r²SCAN+rVV10 run on tetragonal AuGe4Te5 in No. 139 finished: real part of the dielectric function at 633 nm = -33, imaginary permittivity ε″ at 633 nm = 35
r2SCAN run on tetragonal ScTi2AuN in No. 123 finished: real part of the dielectric function at 633 nm = 3.2, imaginary permittivity ε″ at 633 nm = 19
r2SCAN run on orthorhombic Nb6VAl in No. 65 finished: real part of the dielectric function at 633 nm = -7.5, imaginary permittivity ε″ at 633 nm = 27
r2SCAN run on cubic Ba2IrAuZn6 in No. 225 finished: real part of the dielectric function at 633 nm = 13, imaginary permittivity ε″ at 633 nm = 12
r2SCAN run on tetragonal La4Cu2O in No. 139 finished: real part of the dielectric function at 633 nm = -3.2, imaginary permittivity ε″ at 633 nm = 17
r2SCAN run on rhombohedral Sr2PdZnAl6 in No. 148 finished: real part of the dielectric function at 633 nm = -3.1, imaginary permittivity ε″ at 633 nm = 26
r2SCAN run on ScAl7 in Fm-3m finished: real part of the dielectric function at 633 nm = -27, imaginary permittivity ε″ at 633 nm = 33
r2SCAN run on quaternary Heusler VCoRuSi finished: real part of the dielectric function at 633 nm = 27, imaginary permittivity ε″ at 633 nm = 11
r²SCAN+rVV10 run on monoclinic Y4AsTeSe2 in No. 10 finished: real part of the dielectric function at 633 nm = -1.2, imaginary permittivity ε″ at 633 nm = 3.3
r2SCAN run on tetragonal LaCuGa2Al4 in No. 123 finished: real part of the dielectric function at 633 nm = 1.5, imaginary permittivity ε″ at 633 nm = 22
r2SCAN run on tetragonal CaCuIn6 in No. 123 finished: real part of the dielectric function at 633 nm = -14, imaginary permittivity ε″ at 633 nm = 30
r2SCAN run on orthorhombic Sr3Al4 in No. 63 finished: real part of the dielectric function at 633 nm = -6.9, imaginary permittivity ε″ at 633 nm = 17
r2SCAN run on tetragonal Fe2RhPd in No. 123 finished: real part of the dielectric function at 633 nm = 3.5, imaginary permittivity ε″ at 633 nm = 28
r2SCAN run on tetragonal La2MgNi2 in No. 127 finished: real part of the dielectric function at 633 nm = -5.2, imaginary permittivity ε″ at 633 nm = 18
r2SCAN run on trigonal SrScPt2Zn2 in No. 164 finished: real part of the dielectric function at 633 nm = -3.3, imaginary permittivity ε″ at 633 nm = 15
r2SCAN run on orthorhombic La2Pd9In in No. 65 finished: real part of the dielectric function at 633 nm = -4.7, imaginary permittivity ε″ at 633 nm = 23
r2SCAN run on SrCu3Al2 in Cmcm finished: real part of the dielectric function at 633 nm = -5.5, imaginary permittivity ε″ at 633 nm = 17
r²SCAN+rVV10 run on rhombohedral Pt2AsTe in No. 160 finished: real part of the dielectric function at 633 nm = -13, imaginary permittivity ε″ at 633 nm = 20
r²SCAN+rVV10 run on monoclinic H2ICl2 in No. 15 finished: real part of the dielectric function at 633 nm = 1.9, imaginary permittivity ε″ at 633 nm = 0.10
r2SCAN run on tetragonal LaAu2Ge2 in No. 139 finished: real part of the dielectric function at 633 nm = 5.0, imaginary permittivity ε″ at 633 nm = 18
r2SCAN run on orthorhombic Ti4AuC2 in No. 63 finished: real part of the dielectric function at 633 nm = 3.9, imaginary permittivity ε″ at 633 nm = 15
r2SCAN run on V6CrGe in Amm2 finished: real part of the dielectric function at 633 nm = 0.06, imaginary permittivity ε″ at 633 nm = 27
r2SCAN run on tetragonal La2RuPN in No. 129 finished: real part of the dielectric function at 633 nm = 6.9, imaginary permittivity ε″ at 633 nm = 8.2
r2SCAN run on cubic CaLaAgIn in No. 216 finished: real part of the dielectric function at 633 nm = -1.1, imaginary permittivity ε″ at 633 nm = 20